Simulation summary

r2SCAN meta-GGA predicts that orthorhombic ScNb5Mo6 [Immm, #71] has an abs. cross section per particle volume (small sphere in water, 400–700 nm) of 13 μm²/μm³ and an abs. cross section per particle volume (small sphere in water, 700–1350 nm) of 3.5 μm²/μm³.
r2SCAN meta-GGA predicts that tetragonal Pd3Pt2 [I4/mmm, #139] has an abs. cross section per particle volume (small sphere in water, 400–700 nm) of 12 μm²/μm³ and an abs. cross section per particle volume (small sphere in water, 700–1350 nm) of 2.3 μm²/μm³.